First-principles data

When gaseous Sn(dmae)2⁺ (doublet, cation of: bis(2-dimethylaminoethoxo)tin) is calculated with ωB97X-D3(BJ), the Sn(center)–O(ligand) distance is 1.975 angstrom, the Sn(center)–N(ligand) distance is 2.291 angstrom, the N–Sn–N valence angle is 166 deg, the smallest ∠(N–Sn–O) is 82 deg, the ∠(N–Sn–O)_max is 90 deg and the O–Sn–O valence angle is 108 deg. We ran B3LYP-D4/C-PCM on the first saddle point along the Sn–O bond-breaking path for Sn(OH)F2-OSn(OH)3 (SnO2 cluster model) + HF + H3O⁺ in water (3 further explicit waters, etchant at 1 mol/L, its parts already together, a path on which the metal first binds the new group; at this point: Sn-F forms and H transfer) (remark: the vibrations don't confirm a saddle) and found that its Sn(central)–O(leaving) bond length is 2.120 angstrom, its Sn-F distance (forming bond) is 3.362 angstrom and its angle θ between the incipient bond and the bond to the leaving group (LG) is 91 deg.